HfLi2MnS4 [P2/m, monoclinic]; hybrid DFT (HSE06); calculated band gap Eg: 1.25 eV
AsPd3Sr [P4/nmm, tetragonal]; DFT (r2SCAN) (remark: metallic, and in good metals electrons carry most of the heat); bulk-to-shear modulus ratio: 2.74; longitudinal acoustic velocity: 4.25 km/s; transverse elastic wave velocity vt: 2.11 km/s; Debye sound velocity vD: 2.36 km/s; Debye temperature: 261 K; κL,min: 0.65 W m⁻¹ K⁻¹